Calculated properties

We ran HSE06 on double perovskite barium dysprosium niobate (remark: 4f levels left out) and found that its calculated bandgap energy is 4.49 eV.
When RbPrIn₂Br₆ (space group R3, No. 146) is calculated with HSE06 (remark: 4f levels left out), the calculated bandgap energy is 3.83 eV.
We ran r2SCAN+rVV10 on Tl₂BiSbTe₄ (space group P2/m, No. 10) and found that its calculated bandgap energy is 0.34 eV.
We ran HSE06 on K₂BH₄ (space group P2₁/m, No. 11) and found that its calculated bandgap energy is 0.00 eV.